DFT results

The reaction O-H* + SiMe2Cl2 → O-SiMe2Cl* + HCl (first ligand exchange) on amorphous SiO2 with 4.1 × 10¹⁴ OH groups/cm² (1.45 nm² cell) was studied in transition-state theory on HSE06-D3(BJ)//r2SCAN+rVV10 (remark: r2SCAN+rVV10 missed its lab check on barriers; one patch of a glass that a learned potential made), where its log10 reaction rate (s⁻¹ per free site, from the gas, 1 Torr, 200 °C) equals -5.7, its log10 reaction rate (s⁻¹ per free site, from the gas, 1 Torr, 300 °C) equals -4.6, its log10 reaction rate (s⁻¹ per free site, from the gas, 1 Torr, 400 °C) equals -3.8, its log10 of the first-order rate constant in s⁻¹ for barrier crossing from the adsorbed state at 100 °C equals -7.8, its log10 of the first-order rate constant in s⁻¹ for barrier crossing from the adsorbed state at 200 °C equals -3.7 and its log10 of the first-order rate constant in s⁻¹ for barrier crossing from the adsorbed state at 300 °C equals -1.1.